DFT results

## Pb4CaSe5 (I4/m), temperature: 600, bands: hse06, doping: 19
Boltzmann transport at a constant relaxation time (r²SCAN's bands fitted to HSE06's, with spin-orbit coupling) results
S (p = 10¹⁹ cm⁻³, T = 600 K, constant τ): 422 μV/K
m*_cond (10¹⁹ holes/cm³, 600 K): 0.33 m₀
Fermi surface complexity factor at a hole concentration of 10¹⁹ cm⁻³ and 600 K: 8.0
maximum p-type power factor at 600 K (τ = 10 fs): 45.2 μW/(cm K²)
maximum p-type power factor along the best axis at 600 K (τ = 10 fs): 66.6 μW/(cm K²)
peak σS² along the most favourable axis relative to σS² along the least favourable axis at equal p-type doping (600 K): 1.9

## Cu3HgZn2GaSiTe8 (P222), temperature: 600, bands: hse06, doping: 19
Boltzmann transport at a constant relaxation time (r²SCAN's bands fitted to HSE06's, with spin-orbit coupling) results
S (p = 10¹⁹ cm⁻³, T = 600 K, constant τ): 346 μV/K
m*_cond (10¹⁹ holes/cm³, 600 K): 0.51 m₀
Fermi surface complexity factor at a hole concentration of 10¹⁹ cm⁻³ and 600 K: 1.7
maximum p-type power factor at 600 K (τ = 10 fs): 14.7 μW/(cm K²)
maximum p-type power factor along the best axis at 600 K (τ = 10 fs): 15.2 μW/(cm K²)
peak σS² along the most favourable axis relative to σS² along the least favourable axis at equal p-type doping (600 K): 1.1